compound; symmetry; system; method; remark; log₁₀ c_eq (dissolved He atoms per host atom, T = 100 °C); log₁₀ c_eq (dissolved He atoms per host atom, T = 400 °C); log₁₀ c_eq (dissolved He atoms per host atom, T = 800 °C)
cobalt; Fm-3m; He interstitial (He_i), spin-polarized FM, under 1 bar He, ignoring compound precipitation; PBEsol on rescaled RPBE geometries; not checked against measurements; -67.1; -39.8; -27.1
titanium carbide; Fm-3m; He interstitial (He_i), He kicks one C atom off its site and occupies it, He pressure of 1 bar, assuming no compound formation; r2SCAN+rVV10 on rescaled r2SCAN geometries; not checked against measurements; -73.2; -42.7; -28.5
Ru2Al3; I4/mmm; He interstitial (He_i), at 1 bar He, assuming no compound formation; PBEsol on rescaled r2SCAN geometries; not checked against measurements; -62.3; -37.5; -26.0
IrAl; Pm-3m; interstitial He, under 1 bar of He, if no compound forms; RPBE on rescaled r2SCAN geometries; "not checked against measurements; the real crystal is probably full of vacancies, unlike this ideal one"; -84.4; -49.4; -33.2